Simulation summary

We ran DFT-LDA on NbW₂MoSe₈ (#187) (remark: doubtful: it includes the strain energy of another functional's geometry) and found that its formation energy is -0.69 eV per atom.
We ran PET-OMat-S (machine-learned potential) on BaIn₄ (#139) and found that its formation energy is -0.38 eV per atom.
When CaZnZr₂O₆ (#123) is calculated with DFT (PBEsol), the formation energy is -2.59 eV per atom.
When Ti₂ZrTaSi₄ (#6) is calculated with DFT (PBEsol) (remark: doubtful: it includes the strain energy of another functional's geometry), the formation energy is -0.80 eV per atom.
We ran optB88-vdW on Sn₂SeCTe₅ (#156) and found that its formation energy is 0.37 eV per atom.
When CrFeBi2 (P-3m1) is calculated with DFT (PBEsol), the formation energy is 0.41 eV per atom.
We ran PBE+D3(BJ) on HfZrVTe6 (P3m1) and found that its formation energy is -0.65 eV per atom.
When CoPdSi₂ (#99) is calculated with DFT (PBE), the formation energy is -0.42 eV per atom.
We ran RPBE on SnGeSiSe6 (Cc) (remark: doubtful: it includes the strain energy of another functional's geometry) and found that its formation energy is -0.24 eV per atom.
When MgHf₂Nb (#25) is calculated with PET-OMAD-S (machine-learned potential), the formation energy is 0.18 eV per atom.
When Cr₃CoPdNi (#99) is calculated with DFT (PBE) (remark: doubtful), the formation energy is 0.23 eV per atom.
We ran DFT (PBE) on InAl₂P₃ (#119) (remark: doubtful: it includes the strain energy of another functional's geometry) and found that its formation energy is -0.49 eV per atom.